When a (100)-oriented surface of ZrSiSe (P4/nmm) (5.4 Å thick layer) is calculated with DFT (r2SCAN), the work function φ is 4.49 eV. We ran DFT (PBE) on the (100) surface of W2Mo3 (C2/m) (6.5 Å film) and found that its work function φ is 4.12 eV.